formula & space group & case & theory & remark & result \\
\hline
Ni2CuSn & P4/mmm, #123 & - & HSE06 hybrid DFT & - & density of states within about 0.4 eV of the Fermi energy 0.343 states/eV per atom \\
Cu2ZnSnSeTe3 & Cm, #8 & (001) biaxial strain, ε = +3% & GGA-PBEsol & - & volume 27.1 Å³ per atom \\
InAl3As2Sb2 & Pm, #6 & - & PET-OMAD-S (machine-learned potential) & - & transverse sound velocity vt of the polycrystalline aggregate 2.450 km/s; Debye characteristic temperature from elastic data 270.9 K \\
LaCuSb & P6_3/mmc, #194 & - & GGA-PBEsol & without LO-TO splitting & top zone-centre optical mode 222 cm-1 \\
SrV2O6 & C2/m & - & r2SCAN meta-GGA & without LO-TO splitting & top zone-centre optical mode 930 cm-1 \\
Au3Cu2Ag & C2/m, #12 & - & GGA-PBEsol & - & bulk modulus 161 GPa \\
VMo & P4/mmm, #123 & (3,3) superlattice & PET-OMAD-S (machine-learned potential) & - & heat of formation -0.06 eV/atom \\
Zr2VGa3 & R-3m, #166 & - & r2SCAN meta-GGA & - & volume 17.1 Å³ per atom \\
Ba3NiO4 & I4/mmm, #139 & using the Ba3PtO4 cell parameters & evGW0@r2SCAN & - & calculated band gap 2.70 eV \\
MgZrSb & P4/nmm, #129 & - & PET-OMAD-S (machine-learned potential) & - & bulk modulus 69 GPa \\
ordered W2Al0.5Ga0.5 & Cmmm, #65 & - & HSE06 hybrid DFT & - & frequency of the highest optical mode at Γ in the computed cell 354.8 cm-1; energy relative to the composition-weighted average of W2Al and W2Ga in their I4/mmm forms 1.784 meV/atom \\
Mg2Hf2AsP3 & Pm & at 6 GPa & HSE06 hybrid DFT & - & density of states within about 0.2 eV of the Fermi energy 0.110 states/eV per atom \\
PbMgZn2Se2Te2 & Cm, #8 & - & HSE06 hybrid DFT & - & volume 27.6 Å³ per atom \\
CaPb4Se4S & I4/m & - & PET-OMat-S (machine-learned potential) & - & Debye characteristic temperature from elastic data 206.4 K \\
Au2Tl2I3Br5 & P1, #1 & (001) biaxial strain, ε = +3% & r2SCAN+rVV10 & - & lowest zone-center optical phonon frequency (negative if imaginary) 22.54 cm-1 \\
Mg2AuGaSe4 & I-42m, #121 & - & r2SCAN meta-GGA & - & volume 25.3 Å³ per atom \\